Simulation summary

With PBE0-1/3, we obtain for tetragonal Y3O4Br (P4/mmm) a theoretical band gap of 4.41 eV.
With PBEsol, we obtain for orthorhombic Al5PAs4 (Imm2) a theoretical band gap of 1.29 eV.
With AM05, we obtain for orthorhombic In4AlAs2Sb3 (Imm2) a theoretical band gap of 0.00 eV.
With HSE06, we obtain for monoclinic NaSnPO5 (C2/c) a theoretical band gap of 5.18 eV.
With HISS, we obtain for V6Cr5Al (Immm) a theoretical band gap of 0.00 eV.
Calculations on rhombohedral VMoF6 (R-3) with HSE06 yield a theoretical band gap of 2.49 eV.
Calculations on cubic PtAu (Pm-3m) with HSE12s yield a theoretical band gap of 0.00 eV. When Au0.5Pt0.5 (alloy) is measured, the band gap is 0 eV (metallic, no gap).
Calculations on tetragonal BaZrO3 (I4/mcm) with optPBE-vdW yield a theoretical band gap of 3.27 eV. In the lab, BaZrO3 (cubic perovskite, Pm-3m) shows a band gap of 5.3 eV.
Calculations on rhombohedral CuGaSi2O6 (R3) (at 20 gigapascals) with r²SCAN yield a theoretical band gap of 1.49 eV.
With WC, we obtain for tetragonal In4PBi2Sb (I-4) a theoretical band gap of 0.00 eV.
Calculations on triclinic C8H6N2O2Se4 (P-1) (+0.8% (100) biaxial strain) with HSE06+D3(BJ) yield a theoretical band gap of 1.34 eV.
With DD-r2SCANH, we obtain for C6H10N2O4 (Ibam) (at 6 GPa) a theoretical band gap of 3.19 eV.
Calculations on tetragonal In4AsPSb2 (I-4) ([001], [110] shear strain component = +1.5%) with HSE06 yield a theoretical band gap of 0.46 eV.
With HSE06, we obtain for monoclinic InAg2Sn4 (C2/m) a theoretical band gap of 0.00 eV.
With HSE06, we obtain for monoclinic HgGeTe (C2/m) (at 0.5 gigapascals) a theoretical band gap of 0.00 eV.
With WC, we obtain for triclinic CuWO4 (+2.4% equibiaxial strain in (001), other strain components zero) a theoretical band gap of 0.00 eV. In the lab, unstrained CuWO4 (P-1) shows a band gap of 2.3 eV.
With HSE06, we obtain for trigonal In4Al2PAs5 (P3m1) a theoretical band gap of 1.16 eV.
With DD-r2SCANH, we obtain for orthorhombic CBrN (Pmmn) (+0.8% (010) biaxial strain) a theoretical band gap of 8.70 eV.
With PBEsol, we obtain for monoclinic ZrTi6C2N5 (Cm) (-1% uniaxial strain parallel to [010]) a theoretical band gap of 0.00 eV.
Calculations on CrVF6 (R-3) with HSE06 yield a theoretical band gap of 3.72 eV.
Calculations on ScSb3Se4TeS (Pm) with r2SCAN0 yield a theoretical band gap of 1.41 eV.
With PBEsol, we obtain for Li4ZnP2 (R-3m) a theoretical band gap of 0.73 eV.
Calculations on trigonal Sc2O2Se (P-3m1) with HSE06 yield a theoretical band gap of 2.07 eV.
With rVV10, we obtain for monoclinic C4H7BrClNS2 (Cc) (at 0.5 gigapascals) a theoretical band gap of 1.96 eV.